Simulation summary

Within hybrid DFT (HSE06), Ba$_{2}$SrTi$_{2}$O$_{7}$ (barium strontium titanium oxide) (Fmm2) is found to have a formation energy per atom of -3.17 eV per atom.
Within r²SCAN+rVV10, Cd$_{2}$Zn$_{2}$SeS$_{3}$ (C2) is found to have a ρ$_{calc}$ of 4.84 g/cm³, an energy relative to competing phases of 20 meV/atom and a cohesive energy of 3.09 eV per atom.
Within DFT (r2SCAN), the Sm-Rh-Sn compound SmRhSn (P$\bar{6}$2m) is found to have a mean atomic volume of 21.7 Å³ per atom.
NbI2Cl2 (Immm) was studied in r²SCAN+rVV10, where its a-axis lattice thermal conductivity at room temperature (r2SCAN, phonon BTE) equals 4.22 W/mK, its BTE-calculated b-direction phonon thermal conductivity κ$_{ph}$ at room temperature in r2SCAN equals 0.97 W/mK, its c-axis lattice thermal conductivity at room temperature from the Boltzmann transport equation with r2SCAN equals 0.83 W/mK, its phonon MFP at 50% of cumulative κ$_{L}$ at room temperature from the Boltzmann transport equation with r2SCAN equals 24.1 nm, its isotopically pure average lattice thermal conductivity at room temperature (r2SCAN, BTE) equals 2.02 W/mK and its r2SCAN BTE 4ph share of heat-carrying phonon scattering at room temperature equals 17.6 %.
the Fe-Ni compound Fe$_{7}$Ni$_{5}$ (P4/mmm) was studied in DFT (r2SCAN), where its formation energy per atom equals -0.07 eV per atom.
Within r²SCAN, harmonic, Y$_{3}$Sc$_{2}$Ge$_{3}$ (yttrium scandium germanide) (P6$_{3}$/mcm) is found to have a softest optical mode frequency at the Γ point (r2SCAN, negative for an unstable mode) of 83 cm-1, a r2SCAN wavenumber of the highest optical mode at Γ excluding the non-analytical term of 264 cm-1, a r2SCAN frequency of the softest cell-doubling mode (imaginary shown as negative) of 66 cm-1, a softest unstable phonon frequency calculated with the r2SCAN functional (negative, or 0 if there is none) of 0 cm-1, a r²SCAN maximum phonon frequency ω$_{max}$ of 266 cm-1 and an average phonon frequency ⟨ω⟩ calculated with r2SCAN of 151 cm-1.
The (11-20) surface of CdGa10O16 (R3m) was studied in DFT (r2SCAN), where its surface energy per unit area equals 1.44 J/m^2.
Within DFT (r2SCAN), TiNb$_{2}$O$_{6}$ (titanium niobium oxide) (P321) is found to have a maximum magnetic moment on an individual atom of 0.57 Bohr magnetons, a μ_0M_s of 0.23 T and an energy of the lowest non-ferromagnetic order relative to the ferromagnetic state of 38 meV per magnetic atom.
The (10$\bar{1}$0) facet of Sr$_{9}$Pb$_{3}$O$_{2}$ (strontium lead oxide) (P$\bar{3}$m1) was studied in DFT (r2SCAN), where its surface energy per unit area equals 0.60 J/m^2.
Within r²SCAN, from the optical spectrum, the Zr-Cu-Sn compound ZrCuSn (Pnma) is found to have a plasma frequency of the Drude term of 3.18 eV.
Within r²SCAN+rVV10, Cu$_{2}$CdSnTe$_{2}$Se$_{2}$ (Fmm2) (remark: without scattering by electrons) is found to have an a-axis lattice thermal conductivity at room temperature (r2SCAN, phonon BTE) of 4.45 W/mK, a BTE-calculated b-direction phonon thermal conductivity κ$_{ph}$ at room temperature in r2SCAN of 4.17 W/mK, a c-axis lattice thermal conductivity at room temperature from the Boltzmann transport equation with r2SCAN of 3.46 W/mK, an isotopically pure average lattice thermal conductivity at room temperature (r2SCAN, BTE) of 4.06 W/mK and a largest eigenvalue of κ$_{lat}$ (r2SCAN, phonon BTE, T = 300 K) of 4.45 W/mK.
Within HSE06, on the structure from r²SCAN+U, of the electrons alone, at long wavelengths, Ba$_{9}$Ca$_{3}$La$_{4}$Fe$_{8}$O$_{30}$ (P1) is found to have an optical anisotropy Δn of 0.041 and a RI of 2.032.
wurtzite lanthanum mononitride was studied in derived from AMSET without the carriers' screening of phonons (r²SCAN's bands fitted to HSE06's, with spin-orbit coupling), and from the phonons' Boltzmann equation (r²SCAN+rVV10), where its maximum p-type thermoelectric figure of merit at 600 K (κ$_{L}$ scaled from 300 K) equals 0.0366.
Within PBEsol, on the structure from r²SCAN, gadolinium orthoaluminate perovskite is found to have an electronic part of the relative permittivity from the PBEsol functional of 4.61.
Within DFT (r2SCAN), BaLa4Cu4FeO13 (P4/m) is found to have a computed E$_{g}$ of 0.00 eV.
LiNdCl$_{4}$ (lithium neodymium chloride) (I4$_{1}$/a) was studied in r²SCAN+rVV10, where its formation energy per atom equals -2.53 eV per atom.
Within r²SCAN0, Ba$_{2}$O(SeO$_{4}$) (C2/m) is found to have a mean atomic volume of 18.5 Å³ per atom.
Within DFT (r2SCAN), HfTiInN (hafnium titanium indium nitride) (P$\bar{3}$m1) is found to have a mean atomic volume of 15.6 Å³ per atom.
L12 VPt$_{3}$ was studied in DFT (r2SCAN), where its ρ$_{calc}$ equals 17.82 g/cm³, its energy relative to competing phases equals -22 meV/atom, its cohesive energy equals 5.93 eV per atom and its N(E$_{F}$) equals 0.92 per eV per atom.
Within r²SCAN+U, La2MnTiO6 (P21/c) is found to have a net magnetization of 0.00 μ_B/atom.
SrBPO5 (P3121) was studied in DFT (r2SCAN), where its net magnetization equals 0.00 μ_B/atom.
CsDyBeTe3 (Cmcm) was studied in r²SCAN+rVV10, where its formation energy per atom equals -1.24 eV per atom.
Within DFT (r2SCAN), Ti$_{7}$TaC$_{8}$ (titanium tantalum carbide) (Fm$\bar{3}$m) is found to have a ρ$_{calc}$ of 6.19 g/cm³, an energy relative to competing phases of -2 meV/atom, a cohesive energy of 7.33 eV per atom and a N(E$_{F}$) of 0.17 per eV per atom.
Cr$_{2}$O(PO$_{4}$) (Pnma) was studied in r²SCAN+U, where its formation energy per atom equals -2.33 eV per atom.
Within r²SCAN+U, MnGaSnO$_{5}$ (manganese gallium tin oxide) (Pnnm) is found to have a ρ$_{calc}$ of 4.77 g/cm³ and an energy relative to competing phases of 168 meV/atom.
Within hybrid DFT (HSE06), K$_{3}$OI (Pm$\bar{3}$m) is found to have a computed minimum direct energy gap of 2.30 eV.
Within DFT (r2SCAN), tetradymite-type Hf$_{2}$PTe$_{2}$ is found to have a formation energy per atom of -1.18 eV per atom.
the Ta-Mn-Pd compound TaMnPd$_{6}$ (P4/mmm) was studied in DFT (r2SCAN), where its ⟨ε$_{2}$^inter⟩ (λ = 800–2500 nm) equals 20.8, its volume-normalized absorption cross-section of a small spherical particle in water, averaged over λ = 700–1350 nm equals 2.24 μm² per μm³ and its volume-normalized absorption cross-section of a small spherical particle in water, averaged over λ = 400–700 nm equals 8.9 μm² per μm³.
Within rev-vdW-DF2, Bi$_{2}$O$_{2}$(C$_{4}$O$_{4}$) (C2/m) is found to have a formation energy per atom of -0.89 eV per atom.
beta-indium(II) selenide was studied in AMSET without the carriers' screening of phonons (r²SCAN's bands fitted to HSE06's, with spin-orbit coupling), where its polar optical phonon (POP) fraction of intrinsic hole scattering at 600 K equals 90 %, its p-type power factor anisotropy at 600 K (AMSET, best-axis peak over worst-axis value at the same doping) equals 4.7, its AMSET best-axis power factor S²σ at optimal hole doping at 600 K equals 16.8 μW/(cm K²), its p-type conductivity at p = 10¹⁹ cm⁻³ and 600 K (AMSET) equals 47 S/cm and its hole drift mobility μ computed using AMSET at a carrier density of 10¹⁹ cm⁻³ and 600 K equals 30 cm2/V·s.
LiCaN (lithium calcium nitride) (Pnma) was studied in optB86b-vdW, where its mean atomic volume equals 14.1 Å³ per atom.
BaCu$_{4}$S$_{4}$ (barium copper sulfide) (I4/m) was studied in hybrid DFT (HSE06), where its computed E$_{g}$ equals 0.00 eV.